Formula	Space group	Case	Method	Remark	Result	measured
Al6N4PAs	P3m1	-	DFT (LDA)	doubtful: it includes the strain energy of another functional's geometry	formation enthalpy -1.03 eV/atom	-
BeSe	P63/mmc, #194	-	DFT (LDA)	-	directionally averaged hole effective mass (harmonic mean) 0.392 m0	-
ordered Cs0.25Li0.75TaS3	Im-3, #204	-	DFT-PBEsol	-	softest optical mode frequency at q = 0 (negative if unstable) -152.3 cm^-1; onset energy of strong light absorption (abs. coeff. 10/μm) 0.235 eV; reflectance R at λ = 589 nm 47.21 %; RI at 589 nm 3.704; extinction coefficient κ (λ = 589 nm) 2.437; RI at 193 nm 2.083	-
Sr2LaMn2O7	I4mm	spins ferromagnetic	DFT-r2SCAN	-	calculated band gap 0.00 eV	-
GeS	Imma, #74	under 6 GPa	HSE06+D3(BJ)	-	calculated band gap 0.64 eV	GeS (phase not stated) at ambient pressure: band gap 1.65 eV (indirect, bulk)
Y2NiPtGa4Al8	I4/mmm, #139	-	DFT-r2SCAN	doubtful	average DOS within approximately ±0.4 eV of the Fermi level 0.215 states/eV per atom	-
NaAgBaMnV2O8	P3m1	-	DFT-PBEsol	-	formation enthalpy -2.18 eV/atom	-
CsCuSe	P63/mmc	-	DFT-HSE06	-	onset energy of strong light absorption (abs. coeff. 10/μm) 2.627 eV; reflectance R at λ = 589 nm 19.39 %; RI at 589 nm 2.552; extinction coefficient κ (λ = 589 nm) 0.217; RI at 193 nm 1.948; extinction coefficient κ (λ = 193 nm) 1.011	-